Mg2La2Ag2Si3Ge (No. 5); HISS+SOC; cell volume per atom: 20.6 Å^3/atom